Simulation summary

formula  symmetry  theory  minimum nickel–palladium bond distance d_min [Å]
Pd2Ni  No. 71  r²SCAN  2.63